Computed values

* cubic Y2O3 [Ia-3], Si on Y's site, charge -1, on the Y site with 6 O at 2.25 to 2.33 Å, atom: Y with 6 O at 2.25 to 2.47 Å and 1 Si at 2.90 Å, 2.9 Å from the defect: r2SCAN Bader charge of Y (ground state) 2.14 e, change in the Bader charge of Y (from the perfect crystal) -0.07 e